Sr2Cd4AlInSi2 (C2) by r2SCAN meta-GGA → mean first-shell distance at the Cd site 2.796 Å